1. monoclinic PbSnBr₄ [#12]: rev-vdW-DF2 mean distance from the Br site to its 3 nearest neighbours 3.036 Å
2. PbCdBr4 [P2/m]: rev-vdW-DF2 mean distance from the Br site to its 3 nearest neighbours 2.932 Å